First-principles data

When the etch step (*O)2Si(OH)2 + H2O(g) + H2O(g) → (*O)Si(OH)3 + *OH + H2O(g) (H2O breaking the Si-O back bond, with a second H2O as the proton's relay) on amorphous SiO2 with an OH coverage of 4.1 nm⁻² (Si site with initial Si–O bond lengths of 1.60, 1.63, 1.64 and 1.64 Å, cell area 1.45 nm²) is calculated with HSE06-D3(BJ)//r²SCAN+rVV10 (remark: not checked against measurements; one patch of a glass that a learned potential made; one site of one small amorphous model; the surface is metastable, as it has a lower form), the ΔE_co-ads of the two molecules prior to reaction (negative means binding) is -1.28 eV. We ran ωB97M-V//r²SCAN+rVV10 with a CCSD(T) cluster correction on the etch step (*Si)SiF3 + HF(g) + NH3(g) → *SiH + NH3(g) + SiF4(g) (HF breaking the last Si-Si back bond, with NH3 as the proton's relay; once the site has reacted with 2 HF) on dimer-reconstructed Si(100)-(2×1) surface with each dimer atom capped by one H (lateral cell area of 1.18 nm²) (remark: not checked against measurements) and found that its ΔE_co-ads of the two molecules prior to reaction (negative means binding) is -0.85 eV, its net reaction energy including product desorption, relative to the separated reactants is -1.54 eV, its ΔE from separated reactants to adsorbed products, prior to desorption is -2.05 eV and its ΔE_des for both gaseous products is 0.51 eV.